Computed values

When the (110) face of tetragonal Fe4Pt3Ni (P4/mmm, #123) (3.8 Å film) is calculated with HSE06, the calculated band gap is 0.00 eV.
We ran PBEsol on the (010) surface of TlGaO2 (Ima2) (12.0 Å film) and found that its calculated band gap is 2.02 eV.
When In3GaAl2P6 (C222) is calculated with PBEsol+SOC, the calculated band gap is 1.35 eV.
We ran HSE06 on Ag5Zn2Ga4 (C2/m) and found that its calculated band gap is 0.00 eV.
We ran HISS on the (010) face of monoclinic Y6SbTe3S2 (C2/m, #12) (12.3 Å film) and found that its calculated band gap is 0.00 eV.
When the (110) face of tetragonal HfTi3Mn2 (P4/mmm, #123) (8.5 Å film) is calculated with HSE06, the calculated band gap is 0.00 eV.
When cubic Ba6HfO8 (Fm-3m, #225) is calculated with r2SCAN+rVV10, the calculated band gap is 2.65 eV.
When a (101)-oriented film of V8Sn (about 12 Å thick ({310} on the underlying cubic axes)) is calculated with HSE06, the calculated band gap is 0.00 eV.
When a (11-20)-oriented film of NbRuCo (about 8 Å thick, with Cu for the outermost Co) is calculated with HSE06, the calculated band gap is 0.00 eV.
We ran HSE03 on the (10-10) face of trigonal Zr8NO2 (P-3m1, #164) (17.5 Å film) and found that its calculated band gap is 0.00 eV.
When Ag3SbO4 (P4122) is calculated with GW (G₀W₀@r2SCAN), the calculated band gap is 1.00 eV.
When Co2NiAl3 (P4/mmm) is calculated with EV93, the calculated band gap is 0.00 eV.
We ran HLE17 on tetragonal Mg2CdHgTe4 (I-4, #82) and found that its calculated band gap is 1.72 eV.
When the (100) face of tetragonal Ti6CoCu (I4/mmm, #139) (4.2 Å film) is calculated with HSE06, the calculated band gap is 0.00 eV.
We ran HSE06 on the (100) face of monoclinic Sr2Pd2Bi3 (C2/m, #12) (10.6 Å film) and found that its calculated band gap is 0.00 eV.
We ran AK13 on monoclinic Rb2BaCd2SeS3 (Cm, #8) and found that its calculated band gap is 3.26 eV.
When the (010) surface of LaO2 (P-1) (12.7 Å film) is calculated with r2SCAN, the calculated band gap is 0.00 eV.
When the (001) face of tetragonal Ca5Se4Te (I4/m, #87) (9.0 Å film) is calculated with r2SCAN, the calculated band gap is 2.56 eV.
When the (101) surface of Ag3Cu (P4/nmm) (8.4 Å film) is calculated with HSE06, the calculated band gap is 0.00 eV.
When the (010) face of orthorhombic PdCu5Zn6 (Cmmm, #65) (11.4 Å film) is calculated with SG4, the calculated band gap is 0.00 eV.
When the (010) surface of Ti2N2O (Cmc21) (6.0 Å film) is calculated with HSE06, the calculated band gap is 3.36 eV.
We ran v2-sregTM on the (10-10) face of hexagonal Hf3Ir2CuAl3 (P-62m, #189) (12.4 Å film) and found that its calculated band gap is 0.00 eV.
We ran HSE06 on orthorhombic Sn5Si (Cmc21, #36) (remark: doubtful) and found that its calculated band gap is 0.36 eV.
We ran HISS on a (100)-oriented film of Co3PtNi2 (about 11 Å thick (on the ordered crystal's own axes), with Fe for the outermost Ni) and found that its calculated band gap is 0.00 eV.